Compound & System & Functional & Remark & Shortest Sc–O separation, defect charge +2 [Å] & Sc displacement from the ideal lattice site, charge state +2 [Å] \\
\hline
cubic dysprosium oxide & Sc replacing Dy (ScDy), on the 8a site with 6 O neighbours at a mean 2.28 Å & HSE06 & this charge state isn't settled & 2.02 & 0.18 \\